Computed values

ScRh2B3 (space group Cmcm); r²SCAN; interband ε_2 averaged over 800–2500 nm: 25